Computed values

When an O atom (of a hydroxyl; neighbours Ga at 1.88 Å (which has 4 O), Zn at 2.15 Å (5 O), In at 2.32 Å (6 O); H at 1.023 Å; 1.02 Å from the defect) at interstitial H (charge +1; as a hydroxyl; nearest metals In at 2.5 Å, Ga at 2.6 Å, Zn at 2.6 Å, In at 2.6 Å and In at 2.7 Å) in amorphous 3:1:1 indium-gallium-zinc oxide is calculated with r2SCAN (remark: not checked against measurements; a learned potential made the glass; without the cell's charged background, about 0.2 eV higher per unit of positive charge; with the core hole its sign may differ), the initial-state chemical shift of the O 1s binding energy from its mean in the defect-free film is 0.57 eV and the initial-state ΔBE(O 1s) vs. the same atom without the defect is 0.73 eV.
We ran BEEF-vdW on rev-vdW-DF2 geometries on an ordered monolayer of the amine C10H6F17N (R-NH2 → RNH2*, R = 1H,1H,2H,2H-perfluorodecyl) on (110) face of bare tantalum (3.72 molecules per nm², 2 per cell) (remark: not checked against measurements) and found that its per-molecule reaction energy ΔE_r (from the uncoated surface and gaseous reactant, ΔE_r < 0 favorable) is -1.64 eV and its work function of the unfunctionalized surface is 5.01 eV.
We ran DD-r2SCAN on a defect pair of zirconium-site gallium and zirconium-site germanium in m-ZrO2 (in its lowest form at each charge) (remark: not checked against measurements) and found that its defect relaxation volume in charge state -1 at E_F = E_VBM is -2.7 Å^3, its ΔV_rel (q = -1, E_F = E_C) is -3.0 Å^3, its strain derivative of the defect formation energy, dE_f/dε, for biaxial tension in the (001) plane, q = -1, E_F at the VBM is 275 meV/% and its first derivative of the defect formation energy with respect to tensile strain, [100] uniaxial stress, q = -1, Fermi level pinned at the top of the valence band is -1 meV/%.
When the band of the twist of CH2 bonded to C and three Ru (one mode per cell) at the reacting site before the step ZnEt* → Zn* + Et* (earlier: ZnEt2 dissociates at its bond to Et) on bare Ru(0001) (1.0 nm² cell) is calculated with r2SCAN+rVV10 (remark: not checked against measurements), the surface-normal component of the infrared intensity per cell is 0.0 km/mol.
When a defect pair of tin-site gallium and a missing oxygen atom in rutile SnO2 (charge +2, spin 1/2, about Cs symmetry, nucleus: Sn with 6 O at 2.05 to 2.11 Å, 4.7 Å from the atom with the most spin, mean of 2 alike) is calculated with HSE06, the net unpaired spin inside the atomic Voronoi polyhedron is 0.000 electrons and the d-orbital spin population in the atom's PAW sphere is 0.001 electrons.
When dissociation of adsorbed SiCl4 into adsorbed SiCl3 and adsorbed Cl on Ni-terminated δ-Ni2Si(100), axes ordered b < a < c, at a CH2CHCH2 precoverage of 2.9 nm⁻² (1.05 nm² cell) is calculated with RPBE//rev-vdW-DF2 (remark: the layer rearranges into a higher form than its reference, and a lower one may exist; the reactant is unbound in this method, so this means little), the activation barrier relative to the adsorbed reactant is 1.84 eV.
We ran HSE06-D3(BJ)//r2SCAN+rVV10 on the reaction O-SiH2(NHtBu)* + N2O → O-SiH(NHtBu)(OH)* + N2 (oxidant's insertion; following O-H* + SiH2(NHtBu)2 → O-SiH2(NHtBu)* + tBuNH2; the grafted Si is bonded to one O of the surface) on α-cristobalite SiO2(101) with 4.9 single silanols per nm² (1.63 nm² cell) (remark: not checked against measurements) and found that its reactant E_ad (negative for exothermic adsorption) is -0.27 eV, its reaction energy with reactants and products at infinite separation is -4.29 eV, its ΔE_rxn from separated reactants to products still adsorbed on the surface is -4.44 eV and its volatile by-product desorption energy is 0.15 eV.
We ran dielectric-dependent r2SCAN hybrid on r2SCAN geometries on Si substituting for P at the In core of the Lomer edge dislocation in InP in F-43m (Burgers vector 1/2⟨110⟩, line along ⟨110⟩, glide plane (001), core structure: 5/7 ring, one defect per 16.7 Å of line) (remark: the same calculation in r2SCAN missed its lab check in Si; the core shifts or is rebuilt, so it depends on the defects' spacing; includes the potential of a charged line, which depends on the cell; the crystal between the cell's cores is strongly sheared) and found that its binding energy to the dislocation (positive = attractive) for a mid-gap Fermi level, charge state +1 at the core and -1 in the bulk is 0.56 eV.
We ran r2SCAN on ZnO in P63mc (wurtzite structure, in tension along [10-11], other stresses relaxed) and found that its minimum Zn–O distance at maximum stress among atoms that are neighbors in the unstrained crystal is 1.96 Å and its max. Zn-O interatomic distance at max. stress (zero-strain neighbor list) is 2.13 Å.
We ran r2SCAN+rVV10 on a Cl atom (bonded to Si of the surface) of reacted BCl3 (split into BCl2 (on C and Si) and Cl (on Si)) on clean (11-20) surface of the 4H polytype of SiC (coverage 0.93 per nm²) (remark: other products may be lower) and found that its Cl–Si bond length to the surface is 2.07 Å and its height above the topmost non-hydrogen atom of the adsorbate-free surface is 1.8 Å.
We ran binary-encounter-Bethe (BEB) theory on G0W0 levels//ωB97X-D3(BJ) on gaseous RhCp2 (name: bis(cyclopentadienyl)rhodium) (remark: not checked against measurements) and found that its maximum total electron-impact ionization cross section is 32.9 Å² and its electron impact energy at maximum σ_ion is 70 eV.
When the reaction Si2H6* → 2 SiH3* on Si-terminated C54-TiSi2(111) precovered with 5.9 I per nm² (1.36 nm² cell) is calculated with optB88-vdW//rev-vdW-DF2 (remark: the same calculation in rev-vdW-DF2 missed its lab check on clean surfaces' barriers; the layer has a lower arrangement that the search missed; the saddle has no imaginary mode on a rigid slab; the surface itself rearranges; the layer rearranges into a higher form than its reference, and a lower one may exist), the activation barrier relative to the adsorbed reactant is 1.47 eV and the energy of the activated complex relative to the reactant in the gas phase is 0.97 eV.
When a Ga atom (bonded to 4 O; 3.26 Å from the defect) at an O vacancy (charge 0; the missing O was bonded to 1 In and 2 Ga; nearest metals Ga at 1.8 Å, In at 1.8 Å, Ga at 2.8 Å, Ga at 3.3 Å and Zn at 3.3 Å) in amorphous 1:3:2 indium-gallium-zinc oxide is calculated with r2SCAN (remark: not checked against measurements; a learned potential made the glass; with the core hole its sign may differ), the initial-state chemical shift of the Ga 1s binding energy from its mean in the defect-free film is -0.03 eV and the initial-state ΔBE(Ga 1s) vs. the same atom without the defect is -0.23 eV.
We ran r2SCAN-D4//ωB97X-D3(BJ) on the gas-phase ligand exchange WBr5 + TiCl4 → WBr4Cl + TiBrCl3 (remark: not checked against measurements; strong spin-orbit coupling is left out) and found that its ΔH≠ at T = 298 K, doublet spin surface, step 1 of 2, relative to separated reactants is -2.2 kJ/mol.
When the band of the Si-Si stretch of SiH3 bonded to Si (mixed with the motion of the slab's own bonds; one mode per cell) at the reacting site after the step Si2H6(g) → SiH3* + SiH3* (at two bonded surface atoms (bare Si and bare Ge)) on otherwise H-covered Si(110) (1.3 nm² cell) is calculated with PBEsol (remark: not checked against measurements; the product may have lower forms; less sure, as it couples to atoms that were held; rough, from few k-points), the integrated IR absorption intensity per cell, summed over both in-plane polarisations is 13 km/mol.
When the reaction CH3CH2CH3* → CH3CHCH3* + H* on Al/Cu-terminated η2-CuAl(001) (axes b < c < a) is calculated with r2SCAN+rVV10//rev-vdW-DF2 (remark: the same calculation in rev-vdW-DF2 missed its lab check), the activation barrier relative to the adsorbed reactant is 1.37 eV and the energy of the activated complex relative to the reactant in the gas phase is 1.04 eV.
We ran r2SCAN+rVV10 on RuAl(110) + 12.0 Cl/nm² (adsorbed on the bare surface) (1.00 nm² cell) (remark: a rebuilt layer, which a real surface needn't reach; r2SCAN+rVV10's magnetism here may be an artefact) and found that its mean net atomic charge (Bader) before modification, surface Ru that gains 2 added Cl neighbours is -1.83 e, its avg. Bader partial charge, surface Ru carrying 2 added Cl, after modification is 0.20 e, its mean d(Ru–Al) of intact back bonds, pre-modification, surface Ru receiving 2 added Cl is 2.577 Å and its mean interatomic distance along intact Ru–Al back bonds in the modified surface, for surface Ru binding 2 added Cl is 3.010 Å.
When Ca on Al's site next to Zn on Al's site in alpha-Al2O3 in R-3c (charge -1, spin 1/2, about C1 symmetry, nucleus: O with 3 Al at 1.85 to 1.97 Å, with the most spin) is calculated with r2SCAN on HSE06 geometries, the eQV_zz/h at the ¹⁷O nucleus is -6.57 MHz and the net unpaired spin inside the atomic Voronoi polyhedron is 0.446 electrons.
When an O atom (bonded to 2 Ga and 2 Zn; 3.65 Å from the defect) at interstitial H (charge -1; as H on metal; nearest metals Ga at 1.6 Å, Ga at 2.7 Å, Zn at 2.8 Å, Zn at 3.0 Å and Ga at 3.0 Å) in amorphous Ga-Zn oxide (Ga:Zn = 2:1) is calculated with r2SCAN (remark: such values missed their lab check; a learned potential made the glass; usually not the lowest form at this charge; includes a lasting rearrangement of the glass; the sign means little, as η is near 1), the ¹⁷O C_Q is 3.45 MHz and the EFG tensor asymmetry is 0.97.
We ran r2SCAN on N on O's site next to a vacancy of O in rhombohedral LaAlO3 in R-3c (charge +3, atom: Al with 4 O at 1.75 to 1.84 Å and 1 N at 1.87 Å, 1.9 Å from the defect) and found that its net Bader charge on Al in the ground state is 2.46 e and its change in Al Bader charge relative to the perfect crystal is -0.06 e.
We ran LAK on r2SCAN geometries on BAs:C (F-43m, [C] = 2.3×10²¹ cm⁻³, 6.25% of the As sublattice) (periodic array of neutral dopants, at the undoped r2SCAN lattice, no spin-orbit coupling) (remark: the same calculation in HSE06 missed its lab check) and found that its calculated doping-induced band gap change between the host-like band edges is -0.006 eV.
We ran PBEsol on r2SCAN geometries on rhenium diffusing by the vacancy mechanism in Mo3Si in Pm-3n (on Mo's site, paired with a vacancy of Mo, rich limits set by the pure elements or spontaneous vacancies, ignoring other compounds) (remark: the same calculation in r2SCAN missed its lab check; diffusion in real samples may be far faster) and found that its diffusion activation energy at the equilibrium vacancy concentration under Mo-rich conditions is 5.21 eV and its diffusion activation energy at the equilibrium vacancy concentration under Si-rich conditions is 4.72 eV.
We ran PBEsol on r2SCAN geometries on a single interstitial Y atom in a-LaAlO3 (charge +2, Fermi level at mid-gap, mean over cells' lowest sites) (remark: not checked against measurements; a learned potential made the glass; charge or spin leaves the guest in some cells) and found that its solution energy relative to bulk Y is -2.89 eV and its solution energy with a gas-phase Y atom as reference is -7.50 eV.
When TaN in P-62m (ε-phase structure, in shear on (01-10) along [0001], other stresses relaxed) is calculated with r2SCAN, the minimum eigenvalue of the acoustic tensor at 14% shear strain is 126.1 GPa and the minimum eigenvalue of the acoustic tensor at 17.5% shear strain is 87.0 GPa.